Computed values

Within vdW-DF3-opt2, the (101) surface of RhNi2Zn3 (space group P4/mmm) (11.0 Å film) (remark: doubtful: it includes the strain energy of another functional's geometry) is found to have a surface energy σ of 2.20 J m⁻². Within LDA, the (110) surface plane of intermetallic MgTaRuIr (space group F-43m) (11.0 Å film) (remark: doubtful: it includes the strain energy of another functional's geometry) is found to have a surface energy σ of 2.93 J m⁻². The (010) surface plane of intermetallic Ca4PdIn (space group C2/c) (13.8 Å film) was studied in PBEsol, where its surface energy σ equals 0.55 J m⁻². Within PBEsol, the (010) surface of CuBiS2 (space group Fdd2) (9.7 Å film) (remark: doubtful: the cells may differ in a second way, such as a distortion that only some of them made, so their differences needn't come from the stated change) is found to have a surface energy σ of 0.19 J m⁻². The (110) surface plane of intermetallic PuRu (space group Pm-3m) (11.7 Å film) was studied in WC (remark: doubtful: it includes the strain energy of another functional's geometry), where its surface energy σ equals 1.31 J m⁻². The (010) surface of NbRu2NiAl2 (space group Amm2) (8.4 Å film) was studied in vdW-DF3-opt1 (remark: doubtful: it includes the strain energy of another functional's geometry), where its surface energy σ equals 2.24 J m⁻². The (100) surface of TaV5C4 (space group C2/m) (18.4 Å film) was studied in OFR2 (remark: doubtful: it includes the strain energy of another functional's geometry), where its surface energy σ equals 2.51 J m⁻². The (010) surface plane of diaspore-type HGaO2 (4.5 Å film) was studied in r²SCAN+D3(BJ) (remark: doubtful: it includes the strain energy of another functional's geometry), where its surface energy σ equals 1.48 J m⁻². Within HSE06, the (11-20) surface plane of lanthanum phosphide (La3P2) (space group R-3m) (6.2 Å film) (remark: doubtful: it includes the strain energy of another functional's geometry) is found to have a surface energy σ of 0.98 J m⁻². The (11-20) surface plane of cesium scandium cadmium chloride (CsScCdCl6) (space group P312) (13.3 Å film) was studied in PBEsol, where its surface energy σ equals 0.17 J m⁻². Within PBEsol, the (001) surface plane of bismuth oxysulphide (Bi2O2S) (space group Pnnm) (9.5 Å film) is found to have a surface energy σ of 0.75 J m⁻². The (100) surface plane of iridium monoboride (IrB) (space group P4/nmm) (12.8 Å film) was studied in HSE06 (remark: doubtful: it includes the strain energy of another functional's geometry), where its surface energy σ equals 2.56 J m⁻². Within WC, the (100) surface plane of intermetallic Pd2AuIn2 (space group P4/mbm) (3.7 Å film) (remark: doubtful: it includes the strain energy of another functional's geometry) is found to have a surface energy σ of 1.38 J m⁻². Within PBEsol, the (110) surface of HfZr2CN2 (space group I4/mmm) (11.4 Å film) is found to have a surface energy σ of 1.73 J m⁻². The (100) surface plane of intermetallic CaGa4 (space group I4/mmm) (13.0 Å film) was studied in r²SCAN, where its surface energy σ equals 0.72 J m⁻². The (110) surface plane of intermetallic RuRh2NiAl4 (space group P4mm) (4.2 Å film) was studied in PBEsol, where its surface energy σ equals 2.29 J m⁻². The (10-10) surface plane of kotulskite (palladium monotelluride) (space group P63/mmc) (7.2 Å film) was studied in PBEsol, where its surface energy σ equals 0.55 J m⁻². Within PBEsol, the (100) surface of Nb6WPt (space group I4/mmm) (11.4 Å film) is found to have a surface energy σ of 2.53 J m⁻². The (010) surface of Pt2NiCuAl6 (space group Cm) (4.1 Å film) was studied in r²SCAN+rVV10, where its surface energy σ equals 1.76 J m⁻². Within HSE06, the (100) surface of SrZnOTe (space group Cmc21) (10.6 Å film) is found to have a surface energy σ of 0.46 J m⁻². The (10-10) surface plane of rubidium lithium titanium chloride (Rb2LiTiCl6) (space group P-3m1) (12.1 Å film) was studied in PBEsol, where its surface energy σ equals 0.11 J m⁻². Within HSE06, the (10-11) surface of SrLa2 (space group P-3m1) (9.3 Å film) (remark: doubtful: it includes the strain energy of another functional's geometry) is found to have a surface energy σ of 0.62 J m⁻². Within PET-MAD-S 1.6 (machine-learned potential), the (010) surface of SrW2O6 (space group C2/m) (13.2 Å film) is found to have a surface energy σ of 1.02 J m⁻². The (010) surface plane of rubidium selenide (Rb2Se5) (space group C2/m) (8.5 Å film) was studied in PET-OMat-S+D3(BJ) (machine-learned potential), where its surface energy σ equals 0.37 J m⁻².